First-principles data

Task: estimate the transition-state theory on optB88-vdW//r2SCAN+rVV10 result for HfCl4 adsorbed on a full inhibitor layer of (dimethylamino)trimethylsilane (bound by SiMe3(NMe2) + H* → SiC3H9* + C2H7N; 2.5 per nm²), less one molecule per cell, on amorphous Si2N2O with 1.7 NH2, 3.4 OH and 3.4 NH per nm² (1.18 nm² cell, gas at 10 Pa) (remark: not checked against measurements; one patch of a glass that a learned potential made; the slab has a lower form; with estimated vibrations).
Answer: log10(equilibrium coverage) of the molecularly adsorbed species at 250 °C, as a fraction of sites and with reactions neglected -4.2